Computed values

Task: estimate the r²SCAN with HSE06's shift result for amorphous Zr54La46 oxide (remark: a learned potential made the glass).
Answer: calculated Tauc gap 5.28 eV and refractive index at 633 nm 2.113

Task: estimate the DFT-r2SCAN result for amorphous Co75Ta16Fe9 (remark: a learned potential made the glass).
Answer: density 10.76 g/cm³, mean coordination 12.5, mean bond length 2.592 Å and formation energy 0.0567 eV/atom

Task: estimate the r²SCAN with HSE06's shift result for a-Hf0.74Ga0.15Nb0.11O1.98 (remark: a learned potential made the glass).
Answer: calculated Tauc gap 4.47 eV and refractive index at 633 nm 2.081

Task: estimate the a learned potential result for amorphous Si39Y39Ta22 oxynitride with 23% N.
Answer: density 5.078 g/cm³, number density 74.06 atoms/nm³ and mean coordination of the cations 5.338

Task: estimate the DFT-r2SCAN result for a-Si0.38Te0.32Se0.3 (remark: a learned potential made the glass).
Answer: static dielectric constant 7.60

Task: estimate the r²SCAN with HSE06's shift result for amorphous silicon boron oxynitride (Si0.73B0.27O0.764N0.734) (remark: a learned potential made the glass).
Answer: calculated Tauc gap 5.18 eV and refractive index at 633 nm 1.716

Q: What does r²SCAN with HSE06's shift give for a-Bi0.65Pb0.35O1.33 (remark: a learned potential made the glass)?
A: The calculated Tauc gap is 2.79 eV and the refractive index at 633 nm is 2.373.

Q: What does DFT-r2SCAN give for a-La0.31Te0.69O1.84 (remark: a learned potential made the glass)?
A: The static dielectric constant is 18.4.

Q: What does DFT-r2SCAN give for a-La0.44Zr0.35Al0.21O1.68 (remark: a learned potential made the glass)?
A: The static dielectric constant is 21.7.

Q: What does DFT-r2SCAN give for Mo0.51Co0.49 amorphous alloy (remark: a learned potential made the glass)?
A: The density is 9.688 g/cm³, the mean coordination is 12.7, the mean bond length is 2.686 Å and the formation energy is 0.265 eV/atom.

Q: What does r²SCAN+rVV10 give for amorphous Si80P14Al6 oxide (remark: a learned potential made the glass)?
A: The density is 2.281 g/cm³, the Young's modulus is 64.2 GPa, the mean coordination of the cations is 4.01, the mean bond length is 1.617 Å and the formation energy is -2.86 eV/atom.

Q: What does r²SCAN with HSE06's shift give for a-Se0.61As0.39 (remark: a learned potential made the glass; this method failed a lab check: Tauc gap, between like materials)?
A: The calculated Tauc gap is 1.54 eV.